Calculated properties

According to rev-vdW-DF2, CHOH on Ru(10$\bar{1}$5) with preadsorbed ethylbenzene (1.8 molecules/nm²) (1.69 nm² cell, PhEt: ethylbenzene) (remark: this method missed its lab check on clean surfaces) has a formation energy referenced to gas-phase CH$_4$, H$_2$O and H$_2$ of 0.89 eV. According to r²SCAN+rVV10//rev-vdW-DF2, SiH$_3$SiH$_2$ on the Si-terminated CoSi$_2$(111) surface with a precoverage of 3.4 EtCp per nm² (A = 1.49 nm²) (remark: the same calculation in rev-vdW-DF2 missed its lab check on clean surfaces; the layer has a lower arrangement that the search missed) has a reaction energy of formation from gaseous SiH$_4$ and gaseous H$_2$ of -0.29 eV. At the RPBE//rev-vdW-DF2 level, atomic H adsorbed on Rh(211) precovered with 2.2 (MeCp) per nm² (1.78 nm² cell) (remark: the same calculation in rev-vdW-DF2 missed its lab check on clean surfaces) shows an E$_{form}$ (ref. H$_2$(g)) of -0.32 eV. At the HISS level, interstitial Si near the interface of SiO2 on Si3N4 (1.8 Å into the amorphous SiO2 from interface 1, bonded to 1 N + 2 O + 1 Si at charge +2, bonded to 2 O + 2 Si at charge 0, Fermi level at the VBM of amorphous Si3N4, against Si) (remark: one site in one model; includes a wider rearrangement of the stack; the defect moves or rebonds away from this site; not checked against measurements) shows a formation energy of the 0 charge state of 2.03 eV. According to r2SCAN, N replacing O near the interface of an amorphous SiO$_2$ layer on amorphous InGaZnO$_4$ (6.5 Å into the amorphous InGaZnO4 from interface 1, at a site bonded to 1 Ga + 1 In + 1 Zn, Fermi level at the VBM of amorphous InGaZnO4, against N2 molecules and O2 molecules) (remark: one site in one model; not checked against measurements) has a formation energy of the +2 charge state of 2.11 eV, a formation energy of the 0 charge state of 4.61 eV and a formation energy of the -1 charge state of 5.53 eV. At the HISS level, an interstitial C atom close to the interface between Al$_2$O$_3$ and 4H-SiC(0001) (0.5 Å into the amorphous Al2O3 from interface 2, the C face, (000-1), of 4H-SiC against Al2O3, bonded to 1 C + 3 Si at charge +2, bonded to 2 Al + 1 C + 1 Si at charge -4, Fermi level at the VBM of 4H-SiC, against graphite) (remark: one site in one model; includes a wider rearrangement of the stack; involves a charge that breaks a bond of the interface's own; not converged with the cell's size; not checked against measurements) shows a formation energy of the -1 charge state of 4.19 eV, a formation energy of the -2 charge state of 5.58 eV and a formation energy of the -3 charge state of 8.77 eV. According to HSE06, interstitial H near the amorphous SiO$_2$/β-Ga$_2$O$_3$($\bar{2}$01) interface (1.6 Å into the amorphous SiO2 from interface 2, bonded to 1 O at charge +1, bonded to 1 Ga at charge -1, Fermi level at the VBM of β-Ga2O3, against H2 molecules) (remark: one site in one model; not converged with the cell's size; its depth differs with its charge; not checked against measurements) has a formation energy of the +1 charge state of -3.70 eV. At the RPBE//rev-vdW-DF2 level, adsorbed CH$_3$CH$_2$O on Ir(111) with preadsorbed CH$_2$CHCH$_2$ at 2.9 per nm² (A = 1.03 nm²) (remark: the same calculation in rev-vdW-DF2 missed its lab check on clean surfaces; the layer rearranges into a higher form than its reference, and a lower one may exist) shows a formation energy referenced to gas-phase CH$_4$, H$_2$O and H$_2$ of 3.23 eV and a change in adsorption energy relative to the clean surface (positive = weaker binding) of 0.60 eV.